First-principles data

Formula & Space group & Functional & Result \\
\hline
Ca2CoAl4Ge2 & I4/mmm, no. 139 & r2SCAN & optical dielectric constant (real part, 633 nm) 11; ε_2 at 633 nm 16 \\
Pd2In3 & P-3m1, no. 164 & r2SCAN & C_abs/V of a small sphere in water (400–700 nm) 16 μm²/μm³; C_abs/V of a small sphere in water (700–1350 nm) 6.2 μm²/μm³ \\
Mg2Au3 & I4/mmm, no. 139 & r2SCAN & DOS at the Fermi level (SOC included) 0.26 per eV per atom \\
Sr3Ga3Al2 & Pnma & r2SCAN & orbital-resolved DOS at E_F for Sr 4d (eV⁻¹ per Sr atom) 0.41; orbital-resolved DOS at E_F for Ga 4s (eV⁻¹ per Ga atom) 0.027; orbital-resolved DOS at E_F for Ga 4p (eV⁻¹ per Ga atom) 0.50; orbital-resolved DOS at E_F for Al 3p (eV⁻¹ per Al atom) 0.19 \\
SrPbSn2Se4 & P2/m, no. 10 & r2SCAN+rVV10 & E_above_hull 53 meV/atom; cohesive energy E_c 3.80 eV atom⁻¹; mass per unit volume 6.18 g cm⁻³; heat of formation with spin-orbit effects included -0.922 eV atom⁻¹ \\
UAu2Sn & I4/mmm, no. 139 & r2SCAN & formation energy per atom -0.4 eV atom⁻¹ \\
ScHfNi10 & Pmmm & r2SCAN & atomic volume 12 A^3/atom \\
CaCu9Ag2 & R-3m, no. 166 & r2SCAN & ħω_p (intraband, unscreened) 5.44 eV; smallest principal value of unscreened ħω_p 5.12 eV; lowest plasmon frequency 7.48 eV; −Re(ε)/Im(ε) at a wavelength of 633 nm 0.96; solar energy absorption of an opaque layer 28 %; visible light transmittance of a 10 nm film 32 % \\
Ba3Ga5 & Cmcm, no. 63 & r2SCAN & free-carrier plasma frequency 2.52 eV; Fermi-surface rms average of v_F 3.97 ×10⁵ m/s; ρ_0 × λ 32.4 ×10⁻¹⁶ Ω m²; plasma frequency along the direction where it is lowest 1.89 eV; ω_p,max 3.34 eV; ρ × λ (best axis) 18.7 ×10⁻¹⁶ Ω m² \\
Sr2MnHfSe5 & Cmc21, no. 36 & r2SCAN+rVV10 & formation energy per atom -1.8 eV atom⁻¹ \\
SrSiO3 & R-3c, no. 167 & HSE06 & calculated E_g 6.2 eV \\
HgCdS2 & P3m1, no. 156 & r2SCAN+rVV10 & calculated lowest direct energy gap with spin–orbit effects 0.52 eV \\
C8H8NO9Pr & P-1, no. 2 & r2SCAN+rVV10 shifted to the HSE06 gap & refractive index n at 36° from [100] (λ = 589 nm) 1.62; real part of the refractive index at 589 nm with the electric field 27° off the b axis 1.87; principal index of refraction at λ = 589 nm with vibration direction 52° from c 1.94 \\
Pd7InAs2Te2 & I4/mmm & r2SCAN & formation energy per atom -0.4 eV atom⁻¹ \\
K3Y2AcO6 & C2/m, no. 12 & r2SCAN & conduction-band density-of-states effective mass 1.1 m₀; effective conduction band density of states (300 K) 2.8e+19 cm^-3; energy difference between the first and second conduction bands 0.16 eV; m_h* 2.8 m₀; valence-band density-of-states effective mass 4.2 m₀; valence band effective density of states N_v at 300 K 2.1e+20 cm^-3 \\
ScTi2InC & P4/mmm & r2SCAN & logarithmic volume derivative of the magnetic moment 3.88; incompressibility K 132 GPa \\
BiZrSi2O8 & I-4m2, no. 119 & r2SCAN & modulus of the zirconium nuclear quadrupole coupling e²Qq/h 0.666 MHz; max. NQR freq. (Zr) 0.200 MHz \\
ScTa2S4 & Imm2, no. 44 & r2SCAN & compression modulus 109 GPa \\
MgV4GaC2 & P-6m2, no. 187 & r2SCAN & orbital-resolved DOS at E_F for V 3d (eV⁻¹ per V atom) 0.90; orbital-resolved DOS at E_F for Ga 4s (eV⁻¹ per Ga atom) 0.012; orbital-resolved DOS at E_F for Ga 4p (eV⁻¹ per Ga atom) 0.14; orbital-resolved DOS at E_F for C 2p (eV⁻¹ per C atom) 0.044 \\
NiPS & P213, no. 198 & r2SCAN & compression modulus 120 GPa \\
MnFe3 & P-6m2 & r2SCAN & magnetic moment 3.0 μB/atom \\
Ti8NbBi2 & C2/m & r2SCAN & formation energy per atom -0.1 eV atom⁻¹ \\
PtAg14Au & Amm2, no. 38 & r2SCAN & ⟨V_Bader⟩(Pt) 19.6 Å3; ⟨V_Bader⟩(Ag) 16.8 Å3; ⟨V_Bader⟩(Au) 19.1 Å3 \\
CsYZn2Cl8 & R-3, no. 148 & r2SCAN + spin-orbit coupling & VB spin splitting 0.00 meV; valence-band linear Rashba/Dresselhaus spin-splitting coefficient 0.00 eV Å; CB spin splitting 0.00 meV; spin-splitting parameter α of the conduction band 0.00 eV Å \\